Calculated properties

| compound | space group | case | method | result |
|---|---|---|---|---|
| ordered Mg0.5Zn0.5Te | Pna21, no. 33 | at 300 K | r2SCAN+rVV10 | lattice contribution to the thermal conductivity 9.7 W/(m K); isotopically pure lattice thermal conductivity 10 W/(m K); κ_L at 100 nm grain size 3.6 W/(m K); thermal diffusivity of the lattice 7.6 mm²/s; heat capacity at constant volume (C_v) 1.28 MJ/(m³ K); heat-capacity-weighted relative anharmonic linewidth (% of phonon frequency) 1.0 |
| ordered Mg0.75Zn0.25O | Pm-3m, no. 221 | at 300 K | r²SCAN | lattice contribution to the thermal conductivity 23 W/(m K); isotopically pure lattice thermal conductivity 24 W/(m K); κ_L at 100 nm grain size 11 W/(m K); thermal diffusivity of the lattice 6.8 mm²/s; heat capacity at constant volume (C_v) 3.38 MJ/(m³ K); heat-capacity-weighted relative anharmonic linewidth (% of phonon frequency) 1.5 |
| ScOI (scandium oxyiodide) | C2/m, no. 12 | at 300 K | r2SCAN+rVV10 | a-axis phonon thermal conductivity κ_ph 0.74 W/(m K); b-direction phonon thermal conductivity k_ph 6.9 W/(m K); c-axis lattice thermal conductivity 4.3 W/(m K) |
| Ta2O5 | C2/m | at 600 K | r²SCAN | lattice contribution to the thermal conductivity 5.5 W/(m K); isotopically pure lattice thermal conductivity 5.5 W/(m K); κ_L at 100 nm grain size 4.9 W/(m K); thermal diffusivity of the lattice 2.0 mm²/s; heat capacity at constant volume (C_v) 2.75 MJ/(m³ K); heat-capacity-weighted relative anharmonic linewidth (% of phonon frequency) 6.6 |